First-principles data

amorphous InGaZnO4 of low density (5.24 g/cm³), O atom (of a hydroxyl; neighbours Ga at 1.88 Å (which has 4 O), In at 2.18 Å (6 O); H at 0.969 Å; 0.97 Å from the defect) at interstitial H (charge +1; as a hydroxyl; nearest metals Ga at 2.4 Å, In at 2.6 Å, Zn at 2.7 Å, Ga at 2.9 Å and Zn at 3.4 Å) by LAK with a full core hole on r²SCAN geometries (remark: such values missed their lab check; a learned potential made the glass) → O K-edge absorption onset shift relative to the same atom without the defect 2.27 eV, O K-edge XANES centroid shift (same atom, with defect minus without) 0.96 eV
zinc-blende GaAs (F-43m, #216), substitutional Mg impurity at the Ga site next to a substitutional N impurity at the As site, charge -1, C3v symmetry, local vibrational mode: the highest of 3, 2-fold degenerate by r2SCAN → harm. freq. 489 1/cm, harmonic vibrational frequency (64-site supercell, single k-point) 483 1/cm, harmonic frequency ω with nitrogen-15 substituted for the defect's nitrogen-14 atom 473 1/cm
first-order saddle point on the gas-phase protolysis pathway from TaH₂Cl₃ + H₂ to TaH₃Cl₂ + HCl, on the singlet potential energy surface by ωB97X-D3(BJ) → absolute frequency of the imaginary mode 298 1/cm, overall charge on the first reactant's atoms by Hirshfeld (stockholder) partitioning -0.02 e
Si₂Cl₆ on fluorinated r-TiO₂(110) with terminal and bridging F densities of 5.2 and 5.2 nm⁻², not dissociated, surface concentration 0.87E14 cm-2 by ωB97M-V//r²SCAN+rVV10 (remark: not checked against measurements; depends on the slab's thickness; the surface is metastable, as it has a lower form; at best metastable, as a reacted form is lower in r2SCAN+rVV10) → adsorption energy E_ads (negative = exothermic) -0.58 eV
6-atom rhenium cluster supported on bare β-Si₃N₄(0001), most stable structure located, not reacted with the substrate by r²SCAN+rVV10 (remark: this method missed its lab check; the surface is metastable, as it has a lower form) → energy gain per atom on clustering of isolated adatoms (positive if clustering is favourable) 0.46 eV, ΔE for detaching one adatom to infinite separation on the surface 0.79 eV, excess energy per atom relative to the bulk metal 1.74 eV, Eb/n relative to isolated gas-phase atoms (positive = bound) 6.21 eV, dissociation energy into adsorbed 3-atom and 3-atom clusters -2.13 eV
amorphous In-Ga-Zn-O (In:Ga:Zn = 2:1:2), O atom (of a hydroxyl; neighbours Ga at 1.86 Å (which has 4 O), Zn at 2.00 Å (4 O); H at 0.975 Å; 0.97 Å from the defect) at interstitial H (charge +1; as a hydroxyl; nearest metals Ga at 2.4 Å, Zn at 2.4 Å, Ga at 2.9 Å, Zn at 3.0 Å and In at 3.3 Å) by r²SCAN with half a core hole (remark: such values missed their lab check; a learned potential made the glass) → O K-edge absorption onset shift relative to the same atom without the defect 2.62 eV, O K-edge XANES centroid shift (same atom, with defect minus without) 2.06 eV
reaction MoCp2Cl2* + Zn* → MoCp2Cl* + ZnCl* on Mo(110) precovered with 14.3 Zn per nm², lateral cell area: 1.75 nm² by harmonic transition-state theory on rev-vdW-DF2 (remark: this method missed its lab check on clean surfaces' barriers; the path may rise further; only an estimate, as no saddle converged; may be too fast, as any rise to the separated fragments isn't counted) → log10 of the forward rate constant in s⁻¹ at 200 °C, per site at unit coverages 10.1, log10 of the forward rate constant in s⁻¹ at 300 °C, per site at unit coverages 10.5, log10 of the forward rate constant in s⁻¹ at 400 °C, per site at unit coverages 10.8
Ru (P63/mmc), free-standing 1.17 nm thick (10-10) film, 10 atomic layers, both faces Ru-terminated and cut 0.78 Å above the next layer, with 8.7 H atoms/nm² adsorbed in an ordered layer on the top face, 300 K, current along [1-210], by projection on atomic spheres by r2SCAN (remark: magnetic here, unlike the bulk, perhaps spuriously; functionals differ widely on its moments) → ballistic conductance projected onto the H adsorbate, normalized to the total 0.2 %, ballistic conductance projected onto layer 1 from the top, normalized to the total 13.9 %, ballistic conductance projected onto layer 2 from the top, normalized to the total 12.1 %, ballistic conductance projected onto layer 3 from the top, normalized to the total 9.3 %, ballistic conductance projected onto layer 4 from the top, normalized to the total 7.5 %, ballistic conductance projected onto layer 5 from the top, normalized to the total 8.7 %
cubic Y₂O₃ (Ia-3, #206), substitutional Cu impurity at the Y site, at the Y site with 6 O neighbors (average distance 2.28 Å), spin moment 2 μB in the +2 charge state and 1 μB in the +1 charge state by HISS (remark: the same atoms are lower as another defect; the host itself traps this carrier about as well; this method missed its lab check) → double donor level (2+/+) above Ev 0.98 eV, double donor level (2+/+) below Ec 5.44 eV
3C-SiC, substitutional Au impurity at the Si site, spin-polarized, total moment 3 μB at charge state 0 and 2 μB at charge state -1 by DD-r²SCAN (remark: the spin is unsure; such barriers missed their lab check, and real ones can be far lower) → activation barrier for capture of an electron at charge 0, Marcus model 0.25 eV, Marcus barrier for hole capture in charge state -1 2.42 eV
O-vacancy defect in a-In-Ga-Sn-O of metal composition In:Ga:Sn = 1:1:1 (atomic), avg. over sites by DD-PBE0 (remark: a learned potential made the glass; leaves out levels buried in the valence band, so may be too shallow; some of its traps are shallow in r2SCAN, and may ionise in a larger cell) → occupied Kohn–Sham defect level relative to the CBM, q = 0 -2.07 eV
diamond cubic Si (Fd-3m, #227), substitutional Ru, zero net charge by HSE06 (partly with r²SCAN force constants) + T-matrix (remark: not checked against measurements; from a small supercell, whose images affect the defect strongly) → lowest phonon scattering resonance frequency (sharp or broad) from phase-shift analysis 2.8 THz